First-principles data

formula, system, functional, lowest optical phonon at the zone centre (negative if imaginary) [cm⁻¹]
anatase (titania), +1.2% uniaxial strain along [001], PET-MAD-S 1.6 (machine-learned potential), 120.4